Simulation summary

| formula | space group | functional | average volume per atom [A^3/atom] |
|---|---|---|---|
| Ir2Pt | P-3m1, No. 164 | PBEsol | 14 |